Simulation summary

HSE06-D3(BJ)//r²SCAN+rVV10 run on SiOCH model surface of methylated a-SiO2 (2.8 Si-CH3/nm², 1.4 OH/nm²), reaction [C7H17NO2Si]H* + Ru(EtCp)2 → [C7H17NO2Si]Ru(EtCp)* + EtCpH (Ru(EtCp)2 = bis(ethylcyclopentadienyl)ruthenium) at a full inhibitor layer of (3-aminopropyl)triethoxysilane (bound by APTES + H* → SiC7H18NO2* + C2H6O; 0.7 per nm²), 1.45 nm² surface unit cell (remark: not checked against measurements; one patch of a glass that a learned potential made; the slab may have a lower form) finished: reaction energy (from the separated reactants to the adsorbed products) = 1.44 eV
r²SCAN+rVV10 run on bare W(110), bis(acetylacetonato)dioxomolybdenum adsorbed on a full inhibitor layer of butanethiol (bound by BuSH → C4H9S* + ½ H2; 6.1 per nm²), less one molecule per cell,, 1.48 nm² cell (remark: the reference layer relaxed to a lower form) finished: shortest distance from the molecule's O to an inhibitor's H = 2.40 Å, height of the precursor's Mo above the undisturbed layer's top heavy atom = 1.4 Å, net Bader charge of the adsorbed molecule = -0.33 e
r²SCAN+rVV10 run on distorted cubic TaN(100), bare, reaction MoO2Cl2 → MoO2Cl* + Cl* at a full inhibitor layer of pyridine (bound by pyridine → C5H4N* + ½ H2; 5.2 per nm²), less one molecule per cell,, 1.54 nm² surface unit cell (remark: not checked against measurements; a lower path may exist; from a constrained structure, not a true saddle; the ideal slab's distortion is peculiar to this cell; the top may be a constrained point on the way into the layer) finished: transition-state energy (relative to the separated reactants) = -1.12 eV, shift of the transition-state energy by the inhibitor (inhibited less uninhibited surface, each at its best site) = 4.80 eV
ωB97M-V//r²SCAN+rVV10 run on a-HfO2 (6.7 OH/nm²), reaction O-H* + HfCp(OMe)3 → O-Hf(C5H5)(OMe)2* + MeOH (HfCp(OMe)3 = (cyclopentadienyl)trimethoxohafnium) at a full inhibitor layer of (dimethylamino)trimethylsilane (bound by SiMe3(NMe2) + H* → SiC3H9* + C2H7N; 2.5 per nm²), less one molecule per cell,, 1.19 nm² surface unit cell (remark: not checked against measurements; one patch of a glass that a learned potential made) finished: transition-state energy (relative to the separated reactants) = -0.77 eV, activation barrier (from the adsorbed state) = 1.00 eV, shift of the transition-state energy by the inhibitor (inhibited less uninhibited surface, each at its best site) = 1.28 eV, reaction energy (from the separated reactants to the separated products) = -0.31 eV
transition-state theory on rev-vdW-DF2//r²SCAN+rVV10 run on bare TiN(100), bis(acetylacetonato)dicarbonylruthenium adsorbed on a full inhibitor layer of aniline (bound by aniline → C6H6N* + ½ H2; 4.5 per nm²), 1.78 nm² cell, gas at 10 Pa (remark: not checked against measurements; with estimated vibrations) finished: log10 of the equilibrium fractional coverage by the intact molecule, ignoring reactions (250 °C) = -10.6
transition-state theory on rev-vdW-DF2//r²SCAN+rVV10 run on Ru(0001)-(2×2)-O (0.25 ML, hcp sites), reaction Ru(tmm)(CO)3 → Ru(tmm)(CO)2* + CO* (Ru(tmm)(CO)3 = tricarbonyl(trimethylenemethane)ruthenium) at a full inhibitor layer of (dimethylamino)trimethylsilane (bound by SiMe3(NMe2) → SiC3H9* + C2H6N*; 1.1 per nm²), less one molecule per cell,, supercell area 1.76 nm², p_gas = 10 Pa (remark: not checked against measurements; the product can fall back, so it assumes a further step that takes 1 s; with estimated vibrations) finished: log10 of the net rate per site in s⁻¹, ignoring competing reactions (150 °C) = 2.8, log10 of the net rate per site in s⁻¹, ignoring competing reactions (250 °C) = 2.4, log10 of the net rate per site in s⁻¹, ignoring competing reactions (350 °C) = 2.2
HSE06-D3(BJ)//r²SCAN+rVV10 run on native oxide of Co metal (wurtzite CoO(0001) model, 5.7 bridging OH groups per nm²), reaction O-H* + Hf(NMe2)4 → O-Hf(NMe2)3* + HNMe2 (Hf(NMe2)4 = tetrakis(dimethylamido)hafnium) at a full inhibitor layer of butylphosphonic acid (bound by BuPO3H2 → PC4H10O3* + H*; 2.8 per nm²), less one molecule per cell,, 1.40 nm² surface unit cell (remark: not checked against measurements; from a constrained structure, not a true saddle; the true top may be higher) finished: transition-state energy (relative to the separated reactants) = -0.89 eV
transition-state theory on r²SCAN+rVV10 run on amorphous TiO2 with 4.1 OH per nm², carrying the product of O-H* + Ru(C6H6)(chd) → O-Ru(C6H6)(chd·H)*, H2 adsorbed, 1.46 nm² cell, gas at 10 Pa (remark: not checked against measurements; one patch of a glass that a learned potential made) finished: log10 of the equilibrium fractional coverage by the intact molecule, ignoring reactions (250 °C) = -7.7
transition-state theory on r²SCAN+rVV10 run on bare Cu(111) slab, reaction [C2H4S2]H* + Ru(EtCp)2 → [C2H4S2]Ru(EtCp)* + EtCpH (Ru(EtCp)2 = bis(ethylcyclopentadienyl)ruthenium) at a full inhibitor layer of 1,2-ethanedithiol (bound by ethanedithiol → C2H5S2* + ½ H2; 6.1 per nm²), less one molecule per cell,, supercell area 1.48 nm², p_gas = 10 Pa (remark: not checked against measurements; a higher saddle may lie on the way; an unconfirmed saddle; the reference layer relaxed to a lower form; with estimated vibrations) finished: Arrhenius activation energy of the reaction from the adsorbed state (250 °C) = 1.28 eV, log10 of the prefactor of the reaction from the adsorbed state in s⁻¹ (250 °C) = 13.9, log10 of the rate constant of the reaction from the adsorbed state in s⁻¹ (250 °C) = 1.6, log10 of the reverse rate constant in s⁻¹ (250 °C) = 2.1, log10 of the forward rate per site in s⁻¹, ignoring the reverse reaction (250 °C) = -5.6
r²SCAN+rVV10 run on amorphous Si3N4 with 4.3 NH2 and 4.3 NH per nm², reaction [C6H5O]* + Ru(tmm)(CO)3 → [C6H5O]Ru(tmm)(CO)2* + CO (Ru(tmm)(CO)3 = tricarbonyl(trimethylenemethane)ruthenium) at a full inhibitor layer of phenol (bound by phenol → C6H5O* + H*; 1.7 per nm²), less one molecule per cell,, 1.16 nm² cell (remark: not checked against measurements; its edge-sharing tetrahedra may be unusually reactive; one patch of a glass that a learned potential made; the slab has a lower form) finished: reaction energy (from the separated reactants to the adsorbed products) = 1.02 eV, reaction energy (from the separated reactants to the separated products) = 1.31 eV
r²SCAN+rVV10 run on amorphous Ta2O5 with 4.7 OH per nm² plus the O-MoOCl3* groups left by O-H* + MoOCl4 → O-MoOCl3* + HCl, H2 adsorbed, 1.27 nm² surface unit cell (remark: not checked against measurements; one patch of a glass that a learned potential made; the precursor's own reaction is doubtful; the slab has a lower form) finished: molecular adsorption energy (negative if bound) = -0.08 eV
transition-state theory on optB88-vdW//r²SCAN+rVV10 run on clean a-Al2O3 surface, reaction HfCl4 → HfCl3* + Cl* at a full inhibitor layer of aniline (bound by aniline → C6H6N* + H*; 2.7 per nm²), supercell area 1.11 nm², p_gas = 10 Pa (remark: not checked against measurements; one patch of a glass that a learned potential made; other bonds change too; the product can fall back, so it assumes a further step that takes 1 s; with estimated vibrations) finished: log10 of the net rate per site in s⁻¹, ignoring competing reactions (150 °C) = -13.2, log10 of the net rate per site in s⁻¹, ignoring competing reactions (250 °C) = -12.4, log10 of the net rate per site in s⁻¹, ignoring competing reactions (350 °C) = -12.6